Relaxed structures from a DFT study of the aqueous equilibrium [Pt(HSO4)(H2O)3]⁺ ⇌ [Pt(SO4)(H2O)3] + H⁺; ligand, in any protonation state: sulfate

They can include metastable forms and fragments. Learned potentials proposed many of the starting structures.

A dissolved species (7 H, 7 O, 1 Pt and 1 S atoms, charge +1, singlet), relaxed in B3LYP-D4 in a continuum of water:
16
pbc="F F F"
Pt 0.23 -0.804 0.031
O 0.89 0.95 0.809
S 0.02 2.185 0.923
O -1.286 1.84 1.45
O 0.756 3.224 1.575
O -0.181 2.713 -0.563
O -1.355 -0.863 1.315
O 1.838 -0.796 -1.231
O -0.392 -2.601 -0.729
H 0.023 -3.354 -0.268
H -2.13 -1.312 0.93
H 1.608 -0.436 -2.108
H 2.569 -0.242 -0.898
H -0.175 -2.713 -1.674
H -1.629 0.066 1.516
H -0.784 2.141 -1.079

A dissolved species (7 H, 7 O, 1 Pt and 1 S atoms, charge +1, singlet), relaxed in B3LYP-D4 in a continuum of water:
16
pbc="F F F"
Pt 0.197 -0.706 -0.418
O 1.251 0.904 0.226
S 0.603 2.236 0.547
O -0.268 1.991 1.854
O -0.299 2.629 -0.518
O 1.609 3.166 0.956
O -0.814 -2.358 -1.085
O -0.632 0.352 -1.954
O 1.074 -1.799 1.069
H -1.067 1.457 1.669
H -0.706 1.3 -1.684
H -0.215 -3.064 -1.393
H -1.374 -2.76 -0.395
H -1.534 0.048 -2.17
H 1.746 -1.29 1.562
H 0.429 -2.104 1.735

A dissolved species (7 H, 7 O, 1 Pt and 1 S atoms, charge +1, singlet), relaxed in B3LYP-D4 in a continuum of water:
16
pbc="F F F"
Pt -0.201 0.67 0.523
O -1.274 -0.895 -0.193
S -0.64 -2.102 -0.855
O -1.658 -3.05 -1.185
O 0.5 -2.562 -0.086
O -0.1 -1.592 -2.261
O 0.942 -0.559 1.683
O -1.382 1.916 -0.587
O 0.764 2.327 1.242
H 0.699 -1.034 -2.17
H 1.045 -1.425 1.215
H 1.839 -0.21 1.838
H -0.89 2.331 -1.32
H -2.135 1.45 -0.998
H 0.801 2.349 2.217
H 1.689 2.384 0.936

A dissolved species (7 H, 7 O, 1 Pt and 1 S atoms, charge +1, singlet), relaxed in B3LYP-D4 in a continuum of water:
16
pbc="F F F"
Pt 0.053 -0.246 -0.736
O 0.571 -1.087 1.04
S 0.805 -0.284 2.302
O 1.658 0.857 2.029
O -0.623 0.271 2.73
O 1.181 -1.162 3.366
O -0.46 0.548 -2.551
O 1.607 1.072 -0.659
O -1.463 -1.616 -0.803
H 1.825 1.252 0.29
H -0.946 0.963 2.117
H -1.421 0.687 -2.646
H -0.194 -0.028 -3.293
H 1.387 1.931 -1.067
H -1.693 -1.888 -1.711
H -2.286 -1.27 -0.408

A dissolved species with 12 outer waters (31 H, 19 O, 1 Pt and 1 S atoms, charge +1, singlet), relaxed in B3LYP-D4 in a continuum of water:
52
pbc="F F F"
Pt 0.8 -0.41 -0.826
O 2.757 -0.708 -0.323
S 3.424 0.105 0.773
O 3.281 1.528 0.494
O 2.652 -0.204 2.093
O 4.762 -0.383 0.961
O -1.177 -0.169 -1.295
O 1.129 1.581 -1.141
O 0.48 -2.418 -0.605
H 1.883 1.873 -0.574
H 1.723 0.261 2.152
H -1.693 -0.822 -0.749
H -1.294 -0.415 -2.268
H 0.303 2.12 -0.896
H 0.404 -2.79 -1.551
H -0.426 -2.526 -0.196
O -0.182 3.299 3.572
H -0.665 3.165 4.402
H 0.032 2.394 3.249
O 0.262 -3.089 -3.098
H -0.294 -3.857 -3.301
H -0.221 -2.308 -3.46
O 0.798 -2.891 3.581
H 1.294 -3.193 2.777
H 0.499 -3.703 4.016
O -1.155 2.677 -0.693
H -1.385 3.195 0.128
H -1.627 1.827 -0.646
O 0.354 0.89 2.292
H 0.068 1.202 1.416
H -0.268 0.14 2.511
O -1.174 -1.247 2.825
H -1.811 -1.158 3.55
H -0.482 -1.896 3.143
O 0.445 1.478 -4.092
H -0.198 2.206 -3.905
H 0.974 1.434 -3.276
O -1.303 3.481 -3.344
H -2.21 3.37 -3.667
H -1.345 3.271 -2.382
O -1.717 4.161 1.468
H -2.65 4.108 1.726
H -1.209 3.873 2.269
O -1.961 -2.101 0.394
H -1.8 -1.824 1.335
H -2.709 -2.717 0.396
O 2.164 -3.604 1.322
H 1.637 -3.239 0.579
H 2.18 -4.561 1.173
O -1.047 -0.744 -3.832
H -1.81 -0.719 -4.43
H -0.491 0.059 -4.046
